First-principles data

Hf₃Pd₂In₃(10-10) surface (space group P-62m) by PET-MAD → adsorption energy of whole CO by a learned potential, which relaxed the structures -2.79 eV
Zr₂TiRh₃(001) surface (space group Immm) by PET-MAD → adsorption energy of whole CO by a learned potential, which relaxed the structures -1.63 eV